First-principles data

1. tantalum(III) nitride (TaN) (P-6m2), (10-10) cleavage through a layer of substitutional Cr on Ta sites, WC-type, 1/4 Cr per primitive surface cell (2.95 per nm²), neutral, cleavage plane between layers spaced 1.70 Å, one side N-terminated, the other Ta-terminated: r²SCAN (remark: not checked against measurements; r2SCAN probably overstates the clean faces' magnetism) change in the work of rigid separation from the pure host value, per chromium atom -2.40 eV, theoretical cohesive strength for rigid-block separation 50.7 GPa, relative change in peak traction with respect to the pure crystal -19.4 %